Computed values

According to DFT-PBEsol, a neutral Zr vacancy (site 1 of 2) in Hf4Zr3C7 (R-3m) (42-atom cell) has a density of states N(E) averaged over approximately E_F ± 0.4 eV of 0.276 states/eV per atom.

According to PET-OMat-S+D3(BJ) (machine-learned potential), a neutral Hg self-interstitial in cadmium mercury telluride CdHg6Te7 (R3m) (42 atoms per supercell, pure elements as reference) has a formation energy E_f of 1.18 eV.

According to r2SCAN+rVV10, HfZr3CN3 (Pm-3m) has a density of states N(E) averaged over approximately E_F ± 0.4 eV of 0.295 states/eV per atom.

At the MS0 level, a neutral Ir vacancy in intermetallic Fe7Ir (I4/mmm) (32-atom supercell) shows a density of states N(E) averaged over approximately E_F ± 0.4 eV of 0.826 states/eV per atom, a spin polarisation of the electronic states near the Fermi level of -11.52 %, a total spin moment m_s of the cell of 75.39 μB and a max. atomic spin moment m_s of 2.785 μB.